Computed values

* Au2AsPO8 (C2): N12 (remark: doubtful: it relaxed to a cell whose proportions differ from the given one's by over 8%) static dielectric constant 6.0
* Pt6Ni2Al, (001) thin film, about 8 Å thick (on the ordered crystal's own axes): PBEsol lattice constant a 3.856 Å, lattice constant b 8.392 Å, mean distance to the nearest neighbour 2.545 Å, height between the outermost atoms 6.409 Å
* Zr3Pd2Zn7 (C2/m), neutral Pd vacancy, 36-atom cell: r2SCAN density of states within about 0.4 eV of the Fermi level 0.758 states/eV per atom
* MgZnO2 (P-421m), neutral Zn vacancy (site 1 of 2), 32-atom cell, from the pure elements: PBEsol (remark: doubtful: the cell isn't fully relaxed) formation energy 5.92 eV
* Zr4Pd2BiSb5 (I-42m): r2SCAN volume 22.9 Å³/atom
* CdHg2S3(100) surface (I-4m2), 8.3 Å film: optB88-vdW (remark: doubtful: it includes the strain energy of another functional's geometry) surface energy 0.42 J/m2
* MgMnSi (P4/nmm), neutral Si vacancy, 24-atom cell: HSE06 density of states within about 0.4 eV of the Fermi level 0.328 states/eV per atom, spin polarisation near the Fermi level 8.74 %, net spin moment of the cell 26.43 μB, largest spin moment on one atom 3.576 μB
* Sc2In2S (R-3m), neutral In antisite on the Sc site, 35-atom cell: r2SCAN density of states within about 0.4 eV of the Fermi level 0.541 states/eV per atom
* PaO2(111) surface (Fm-3m), 12.5 Å film: SevenNet-l3i5 (machine-learned potential) surface energy 0.89 J/m2
* Fr2ThI6(10-10) surface (P-3m1), 21.8 Å film: HSE06 mean distance to the nearest neighbour 3.306 Å, distance between the film's outermost nuclei 20.00 Å, shortest distance between two atoms 3.038 Å
* Al3BN2P2 (P3m1), neutral H at an interstitial site, 32-atom cell: LDA density of states within about 0.4 eV of the Fermi level 0.054 states/eV per atom
* MgIr2In(110) surface (Fm-3m), 11.1 Å film: HISS computed band gap 0.00 eV